First-principles data

Crystal; Case; Method; Remark; Equilibrium charge state over the entire bandgap of amorphous InGaZnO4 [e]
hydrogen interstitial near the heterointerface of an amorphous SiO2 film on amorphous InGaZnO4; 6.0 Å into the amorphous SiO2 from interface 2, bonded to 1 O at charge +1, bonded to 1 Si at charge -1; TASK; "one site in one model; shallow levels aren't counted; its depth differs with its charge"; 1